| Compound | Symmetry | System | Method | Remark | Result |
|---|---|---|---|---|---|
| Hf-substituted R3m InGaZnO₄ (Zn-site fraction 6.25%, dopant density 7.7×10²⁰ cm⁻³) | - | crystal with Ga and Zn in separate layers, periodic array of neutral dopants, at the undoped r2SCAN lattice, site symmetry 3m | r²SCAN | not checked against measurements | mean Hf nearest-neighbour bond length 1.970 angstrom; shortest Hf nearest-neighbor distance 1.970 angstrom; longest bond distance from Hf to its first coordination shell 1.971 angstrom; off-site displacement of the hafnium atom 0.04 angstrom; ⟨d_NN⟩ of the replaced atom in the pure host 1.987 angstrom |
| Ce-substituted polar orthorhombic HfO₂ (6.25% of cation sites) with plane-by-plane dopant filling of adjacent cation planes normal to the Pca2_1 c axis | - | zero stress, Hf₃₀Ce₂O₆₄ supercell, single domain, axis 1 ∥ long axis, axis 3 ∥ P (fluorite reference) | HSE06 | not checked against measurements | stiffness matrix element C44 96 GPa; stiffness matrix element C55 85 GPa; stiffness matrix element C66 128 GPa |
| MgO | - | point defect Asᵢ, 1E20 defects/cc, defect charge +3, free-carrier scattering off | PBEsol (partly with r2SCAN force constants) + T-matrix and Boltzmann transport | the same calculation in r2SCAN missed its lab check on dopants that give free carriers; the defect's scattering is probably a little low | κ_lat(200 K) 37.6 W/mK; κ_lat(400 K) 23.5 W/mK; κ_lat(600 K) 17.0 W/mK |
| formation of solid WSi₂ from W(C₆H₆)₂(g), 2 SiHCl₃(g) and 2 H₂(g) with release of 2 C₆H₆(g) and 6 HCl(g) | - | - | ωB97M-V with measured sublimation enthalpies and rev-vdW-DF2's formation energy of the solid | this method missed its lab check | 298 K reaction enthalpy 0.75 eV |
| β-Si₃N₄(0001) surface terminated with 6.0 NH₂ and 6.0 NH per nm² | - | band of the bend of NH bonded to two Si (the lower in wavenumber of 2 such; one mode per cell) at the reacting site before the step N-H* + Hf(NMe2)4 → N-Hf(NMe2)3* + HNMe2, cell covering 1.5 square nanometres | GGA-PBEsol | not checked against measurements; rough, from few k-points | infrared band strength per cell, summed over the two in-plane axes 130 km/mol |
| m-ZrO₂ (space group P21/c) with substitutional Y at 12.5% and Ce at 6.25% of cation sites plus charge-compensating vacancies at 3.12% of O sites | - | unstressed, disorder represented by a single Zr₂₆Y₄Ce₂O₆₂ quasirandom cell | r2SCAN+rVV10 | - | pseudocubic lattice parameter, shortest axis 5.217 angstrom; intermediate pseudocubic lattice parameter 5.228 angstrom; longest cell edge in the pseudocubic setting 5.380 angstrom |
| Si | - | point defect Tc_Si, charge 0, spin 1/2, about D2d symmetry, nucleus: Si with 4 Si at 2.35 to 2.36 Å, 3.87 Å from the atom with the most spin, mean of 8 alike | r2SCAN on HSE06 geometries | - | Voronoi spin population of the atom 0.004 electrons |
| Si₂H₆* on acac-precovered NiSi(111) (mixed Ni–Si termination, 1.9 acac ligands/nm²) | - | 1.54 nm² cell, acac: acetylacetonate | r2SCAN+rVV10//rev-vdW-DF2 | the same calculation in rev-vdW-DF2 missed its lab check on clean surfaces | energy of adsorption (negative = exothermic) -0.45 eV |
| one CH4 molecule on free-standing monolayer h-BN with a triangular nine-atom hole (six B and three N) whose 9 rim atoms each carry one H | - | - | transition-state theory on rev-vdW-DF2 on r2SCAN+rVV10 geometries | not checked against measurements; rough, by a factor of ten or more; no tunnelling | log10 of the number of permeation-barrier crossings per pore per second from feed gas at 1 bar and 25 °C 4.3; log10 of the number of permeation-barrier crossings per pore per second from feed gas at 1 bar and 400 °C 5.8 |
| neutral Ga atom interacting with a neutral In atom in vacuum | - | lowest state found, E(AB) − E(A) − E(B) | scalar-relativistic CCSD(T) | not checked against measurements | pair interaction energy at an interatomic distance of 0.8 Å 439.0 eV; pair interaction energy at an interatomic distance of 0.9 Å 278.2 eV; pair interaction energy at an interatomic distance of 1 Å 173.4 eV; pair interaction energy at an interatomic distance of 1.1 Å 107.8 eV; pair interaction energy at an interatomic distance of 1.2 Å 67.76 eV; pair interaction energy at an interatomic distance of 1.3 Å 43.21 eV |
| amorphous InGaZnO_x (In/Ga/Zn molar ratio 1/1/2) | - | O atom (bonded to 2 In, 1 Ga and 1 Zn; 3.18 Å from the defect) at an O vacancy holding two H (charge 0; as two H on metals; the missing O was bonded to 2 In and 2 Zn; nearest metals Zn at 2.1 Å, Zn at 2.2 Å, In at 2.2 Å, In at 2.5 Å and Zn at 3.5 Å) | LAK on r2SCAN geometries | such values missed their lab check; a learned potential made the glass | ¹⁷O NMR quadrupolar coupling parameter C_Q -1.56 MHz |
| the gas-phase dissociation CH2FCHF2 → CH2FCHF + F | - | parent molecule: 1,1,2-trifluoroethane | B2GP-PLYP-D3(BJ)//ωB97X-D3(BJ) | not checked against measurements | bond strength (BDE, 0 K) 4.96 eV |
| gas-phase reaction ZrCl3(OtBu) → ZrCl2(OtBu) + Cl | - | - | a collision-limit estimate on ωB97M-V//PBE0-D3(BJ) | not checked against measurements | log10 of an upper bound on the high-pressure rate constant in s⁻¹ at 200 °C -36.5; log10 of an upper bound on the high-pressure rate constant in s⁻¹ at 300 °C -27.1; log10 of an upper bound on the high-pressure rate constant in s⁻¹ at 400 °C -20.5 |
| decomposition of *CH₃C to *CH₃ and *C over PtSi(011) with Si termination (axis convention b < a < c) | - | - | harmonic transition-state theory on optB88-vdW//rev-vdW-DF2 | the same calculation in rev-vdW-DF2 missed its lab check on barriers; the surface itself rearranges | log10 of the forward rate constant in s⁻¹ at 200 °C -15.4; log10 of the forward rate constant in s⁻¹ at 300 °C -10.3; log10 of the forward rate constant in s⁻¹ at 400 °C -6.7 |
| Cu | Fm3̄m | cleavage along a (111) plane decorated with He interstitials, 4.52 He atoms/nm² (1 per 4 primitive surface cells), charge-neutral supercell, cleaved between atomic layers 2.06 Å apart | r²SCAN | the guests' form in the crystal is probably only metastable | decohesion energy without relaxation at a separation of 0.25 Å beyond the equilibrium interplanar spacing 0.101 J m-2; decohesion energy without relaxation at a separation of 0.45 Å beyond the equilibrium interplanar spacing 0.255 J m-2; decohesion energy without relaxation at a separation of 0.58 Å beyond the equilibrium interplanar spacing 0.365 J m-2; decohesion energy without relaxation at a separation of 0.65 Å beyond the equilibrium interplanar spacing 0.424 J m-2; decohesion energy without relaxation at a separation of 0.9 Å beyond the equilibrium interplanar spacing 0.626 J m-2; decohesion energy without relaxation at a separation of 1.4 Å beyond the equilibrium interplanar spacing 0.955 J m-2 |
| non-crystalline In₂O₃ | - | In atom (bonded to 5 O; 3.60 Å from the defect) at interstitial H (charge -1; as a hydroxyl; nearest metals In at 2.7 Å, In at 2.8 Å, In at 2.9 Å, In at 3.0 Å and In at 3.1 Å) | r²SCAN | such values missed their lab check, which had only other elements; a learned potential made the glass; it may ionize in a larger cell; metals trap two of the electrons, and in HSE06 such forms are almost never as stable as charge +1 | C_Q (e²qQ/h) of ¹¹⁵In -197 MHz; η_Q 0.77 |